First-principles data

Compound & Space group & System & Functional & Remark & E_surf [J m-2] \\
\hline
La3YO6 (lanthanum yttrium oxide) & P3m1, no. 156 & (11-20)-oriented surface, slab thickness = 7.7 Å & PBE & doubtful: it includes the strain energy of another functional's geometry & 0.98 \\